First-principles data

| formula | space group | theory | atomic volume [Å³/atom] |
|---|---|---|---|
| RbPbRhF₆ | F4̄3m, no. 216 | WC | 14.6 |